Computed values

[ωB97X-D3(BJ)] gaseous Y(OH)(OiPr)2⁻, doublet, anion of: hydroxodiisopropoxoyttrium: shortest center-to-ligand Y-O distance = 2.066 Å, longest Y–O distance from the central atom to a ligand = 2.071 Å, O-Y-O bond angle (min.) = 108 deg, largest O–Y–O bond angle = 111 deg